When ScZrP2 (scandium zirconium phosphide) (space group R-3m) (-1.2% [0001] uniaxial strain) is calculated with DFT-r2SCAN, the average Poisson strain is 0.360 %.
When Ti2AlC MAX phase (space group P6_3/mmc) (+2% [0001] uniaxial strain) is calculated with DFT-r2SCAN, the average Poisson strain is -0.293 %.
We ran DFT-r2SCAN on In4AlP4Sb (space group R3m) (+1% uniaxial strain along [0001]) and found that its average Poisson strain is -0.208 %.
We ran DFT-HSE06 on Ruddlesden–Popper K2SrTa2O7 (-2% [110] uniaxial strain) and found that its average Poisson strain is 0.594 %.
We ran DFT-PBEsol on Mn2RuAuSb2 (manganese ruthenium gold antimonide) (space group P-4m2) (+2% [110] uniaxial strain) and found that its average Poisson strain is -0.827 %.
We ran DFT-r2SCAN on Zr8In4Cd3Ga (space group I4/mmm) (-1% uniaxial strain along [001]) and found that its average Poisson strain is 0.381 %.
We ran DFT-r2SCAN on the Y-Co-Ni-Ga compound YCo2NiGa4 (space group R-3m) (-1.5% [0001] uniaxial strain) and found that its average Poisson strain is 0.291 %.
When α-plumbous oxide (space group P4/nmm) (+1% [110] uniaxial strain) is calculated with r2SCAN+rVV10, the average Poisson strain is -0.402 %.